DFT results

r²SCAN-D4/SMD//B3LYP-D4 with no outer waters and a literature proton hydration energy gives the acid–base equilibrium [Co(C3H4N2)(H2O)5]²⁺ ⇌ H⁺ + [Co(C3H4N2)(OH)(H2O)4]⁺ in aqueous medium (ligand, in any protonation state: pyrazole) (remark: the same calculation in ωB97M-V/SMD missed its lab check; the method's mean absolute error on like measurements is 4.0 log units) an acid ionization constant (pK_a) at 25 °C of 8.7.
optB88-vdW//rev-vdW-DF2 predicts that the reaction CH2C* → CH2* + C* on Al/Co-terminated CoAl(110) (remark: the same calculation in rev-vdW-DF2 missed its lab check) has a transition-state energy relative to the adsorbed reactant of 1.97 eV.
harmonic transition-state theory on RPBE//rev-vdW-DF2 gives the surface step CHCHCHCH* + O* → CHCHCHC* + OH* on the (0001) face of ruthenium a log10 k_fwd (s⁻¹ per site, unit coverages) at 200 °C of -1.2, a log10 k_fwd (s⁻¹ per site, unit coverages) at 300 °C of 1.4, a log10 k_fwd (s⁻¹ per site, unit coverages) at 400 °C of 3.2 and a base-10 logarithm of the per-site reverse rate constant in s⁻¹ at 300 °C and unit coverages of 3.8.
HSE06 hybrid DFT gives a Ge-on-S substitution (Ge_S) in wurtzite CdS a nearest-neighbour Ge–Cd distance, charge state 0 of 2.59 Å and an off-centre displacement of the Ge atom at charge 0 of 0.06 Å.